DFT results

trigonal AgZn3ScSe5 [P3m1]
functional: r²SCAN+rVV10
E_f: -0.99 eV per atom

Ca2Ru2O7 [Fd-3m], (110) surface
functional: DFT (r2SCAN)
E_surf: 1.39 J/m²

Ba3Sc2P4 [Pnna]
functional: DFT (r2SCAN)
calculated smallest direct gap: 1.28 eV

rhombohedral Sr3LaNb3O12 [R3]
functional: r²SCANh
remark: the crystal is unstable
−ΔE_rxn with Si(s): 1.84 eV per Si atom

FePdPt [P4mm]
functional: r²SCAN with spin-orbit coupling, self-consistent
K (self-consistent r2SCAN+SOC): 3.19 MJ/m³
magnetocrystalline anisotropy energy (MAE) per magnetic atom from self-consistent r²SCAN calculations: 0.851 meV

tetragonal WMoO5 [I-42d]
functional: r²SCAN+rVV10
density ρ: 6.69 g/cm³
formation energy with respect to competing phases: 136 meV/atom
cohesive energy per atom: 6.21 eV per atom
DOS at the Fermi level: 0.34 per eV per atom

orthorhombic SrZn2AsP [Pnma]
functional: PET-MAD, harmonic, on a structure that the potential relaxed and DFT didn't
lowest zone-center optical phonon frequency (MLIP, imaginary shown as negative): 54 1/cm
MLIP highest zone-center phonon frequency without the non-analytical correction: 338 1/cm
lowest phonon frequency at cell-doubling wavevectors from a machine-learning potential (negative if imaginary): 33 1/cm
largest imaginary phonon frequency from a machine-learning potential (given as negative, 0 if none): 0 1/cm
MLIP maximum phonon frequency: 340 1/cm
average phonon frequency from a machine-learning interatomic potential: 155 1/cm

orthorhombic Mn3AlB4 [Pmmm]
functional: DFT (r2SCAN)
shear elastic modulus: 143 GPa
Young's modulus E: 326 GPa